Computed values

A neutral S vacancy (site 2 of 3) in Sn4S5Se3 (Cm) (24-atom cell) was studied in DFT (PBEsol), where its average outward relaxation of the first-neighbor shell around the defect equals 0.066 Å and its greatest distance moved by any host atom equals 0.609 Å.

Within DFT (PBEsol), a neutral missing Al atom in Na₂NiAlF₇ weberite (44-atom supercell) is found to have a calculated ε(lowest unoccupied) − ε(highest occupied) of 0.000 eV.

A free-standing 2D crystal of I-Cu₂WS₄ (1L) was studied in PET-OMAD-S+D3(BJ) (machine-learned potential), where its cleaving energy equals 0.58 J m⁻².

The (112̄0) surface of barium strontium zinc arsenide BaSrZnAs₂ (P3m1) (6.6 Å thick film) was studied in DFT (PBEsol), where its avg. NN distance rNN equals 2.725 Å, its distance between the top and bottom atomic planes of the slab equals 5.889 Å and its separation of the closest pair of atoms equals 2.319 Å.

A Pb atom occupying a Ga lattice site in gallium phosphide GaP (site fraction 1/16) was studied in r2SCAN meta-GGA (remark: doubtful: it includes the strain energy of another functional's geometry), where its substitution energy E_sub equals 2.64 eV.

zinc-blende GaSb (F-43m) was studied in PET-MAD-S 1.6+D3(BJ) (machine-learned potential), where its mean atomic volume equals 28.4 Å^3/atom.

An As atom occupying a Si lattice site (4-fold site) in cobalt nickel silicide CoNiSi₄ (R3̄m) (site fraction 1/16) was studied in DFT (PBEsol), where its N(E) within ~0.4 eV of EF equals 0.221 states/eV per atom.

Within DFT (PBEsol), a neutral missing Al atom (site 2 of 3) in intermetallic TiTaAl₆ (Cmmm) (32-atom supercell) is found to have an average outward relaxation of the first-neighbor shell around the defect of -0.046 Å and a greatest distance moved by any host atom of 0.155 Å.

The (001) surface of rock-salt BaSe (13.3 Å thick film) was studied in r2SCAN meta-GGA, where its EA equals 2.07 eV. As measured, BaSe (cubic, Fm-3m) has an electron affinity of 0.95 eV (298 K).

The (001) surface of intermetallic FeCo₂ (I4/mmm) (15.9 Å thick film) was studied in DFT (PBEsol), where its surface energy σ equals 3.10 J m⁻².

Within DFT (PBE), the (11-20) surface of Ge3Si (P3m1) (11.8 Å film, hydrogen-capped) is found to have an ionization potential of 4.43 eV.

The (111) surface of intermetallic Ni₃Ga (Pm3̄m) (4.1 Å thick film) was studied in DFT (PBE), where its net spin moment equals 0.28 μB/atom.

Within PBE+D3(BJ), the (110) surface of cadmium telluride CdTe (11.4 Å thick film) is found to have an ionization potential of 5.18 eV. Experiment gives the (110) surface of CdTe (F-43m) an ionisation energy of 5.78 eV ((110) face, photothreshold).

Within DFT (PBEsol), the (11-20) surface of Ge3C (P63mc) (3.7 Å film) (remark: doubtful: it includes the strain energy of another functional's geometry) is found to have a surface energy σ of 0.50 J m⁻².

Within DFT (PBEsol), the (101̄0) surface of silver lithium chloride AgLiCl₂ (R3̄m) (7.5 Å thick film) is found to have a surface energy σ of 0.25 J m⁻².

Within PBE+D3, the (112̄0) surface of GaBSb₂ (P3m1) (7.9 Å thick film) is found to have an EA of 3.97 eV.